unsupported 5-cation-layer ZrO2 (001) slab cleaved from the tetragonal P42/nmc phase, indexed on a 3.6 × 3.6 × 5.2 Å cell, bare / one-shot HSE06 on r2SCAN+rVV10 orbitals and geometries (remark: not checked against measurements; the k-mesh can miss a band edge) / average ionization potential of the two surfaces 8.37 eV / mean of the top- and bottom-surface EAs 3.24 eV / calculated bandgap energy (counting any surface states) 5.14 eV
a free-standing (101) film of 3 cation layers cut from monoclinic (P21/c) Hf0.5Zr0.5O2, Hf and Zr in alternate planes, bare / HSE06 on r2SCAN+rVV10 geometries (remark: not checked against measurements; the film left that phase as it relaxed, and what it became depends on the search; the k-mesh can miss a band edge) / ionisation energy on the higher-vacuum-level side 8.93 eV / ionization energy of the surface with the lower vacuum level 8.87 eV / E_EA on the high-vacuum-level side of the film 3.37 eV / electron affinity of the surface with the lower vacuum level 3.32 eV / calculated bandgap energy (counting any surface states) 5.56 eV
slab model of the orthorhombic Pca21 HfO2 (011) surface (free-standing, 8 cation layers), polar axis c, with 2 × (OH⁻ added on the positive face and H⁺ added on the negative face) per 37 Å² cell / one-shot HSE06 on r2SCAN+rVV10 orbitals and geometries (remark: this method missed its lab check; it may have no barrier to the lower form; sensitive to the arrangement of H; only metastable; the k-mesh can miss a band edge) / IP (bulk VBM, P⁺ surface) 6.90 eV / E_vac − E_VBM(bulk) at the negative polar surface 6.19 eV